Simulation summary

## fcc Rh, under 9 GPa pressure
LDA results
calculated bandgap: 0.00 eV
measured: Rh (Fm-3m) at ambient pressure: band gap = 0 eV (a metal, no gap)

## hexagonal perovskite CsMgCl<sub>3</sub>, uniaxial ε_[0001] = +1.5%, ε<sub>⊥</sub> = 0
PET-MAD-S 1.6 (machine-learned potential) results
E(ε) − E(0): 1.139 meV atom⁻¹
σ<sub>uniaxial</sub> (tensile > 0): 0.855 GPa

## Fe<sub>2</sub>CoPt<sub>3</sub>Ni<sub>2</sub> (Pmmm)
MACE-MPA-0 (machine-learned potential) results
volume per atom: 13.2 A^3/atom

## Ge<sub>5</sub>Si<sub>7</sub> (Cm), +1% biaxial (001) strain at constant perpendicular cell length
GFN1-xTB (tight binding) results
remark: doubtful
average electron effective mass: 0.30 m_e

## SrGa<sub>2</sub> (P6/mmm)
PET-MAD-S 1.6 (machine-learned potential) results
remark: without LO-TO splitting
highest phonon wavenumber at q = 0 (without LO–TO splitting): 223 cm^-1

## NbSe<sub>2</sub>, 2D slab, biaxially strained in plane by +0.5%
PBE results
mean nearest-neighbour distance: 2.619 Å
thickness between the outermost atoms: 3.346 Å
shortest Se–neighbor distance in the first coordination shell: 2.619 Å
maximum first-shell bond length around selenium: 2.619 Å

## CuPt-ordered GaAlAs2 (R3m)
GFN1-xTB (tight binding) results
volume per atom: 22.8 A^3/atom

## HfTiTa2Nb2C6 (P3m1)
PBEsol results
length of lattice vector a: 3.147 Å
length of lattice vector c: 15.39 Å
mass density: 10.64 g/cc
mean nearest-neighbour distance: 2.214 Å
shortest Nb–neighbor distance in the first coordination shell: 2.225 Å
maximum first-shell bond length around niobium: 2.232 Å